formula, symmetry, system, theory, electron affinity χ [eV]
SiO2 (silica), -, "slab cut parallel to the (001) plane, ~9 Å thick", PBE+D3, 4.60
SnSc2O5, Cmcm, "(001) surface plane, 5.2 Å thick", DFT (LDA), 2.23